{"compound": "Ti3Rh5", "space_group": "Pbam", "method": "r²SCAN", "Ti a-axis RMS displacement at 298 K [angstrom]": 0.073, "root-mean-square displacement of titanium atoms along b at 298 K [angstrom]": 0.072, "rms vibrational amplitude of titanium in the c direction at 298 K [angstrom]": 0.070, "Rh a-axis RMS displacement at 298 K [angstrom]": 0.071, "root-mean-square displacement of rhodium atoms along b at 298 K [angstrom]": 0.070, "rms vibrational amplitude of rhodium in the c direction at 298 K [angstrom]": 0.068}
{"compound": "ZrSeS2", "space_group": "P21/m", "method": "r²SCAN+rVV10", "S a-axis RMS displacement at 298 K [angstrom]": 0.105, "root-mean-square displacement of sulfur atoms along b at 298 K [angstrom]": 0.100, "rms vibrational amplitude of sulfur in the c direction at 298 K [angstrom]": 0.110}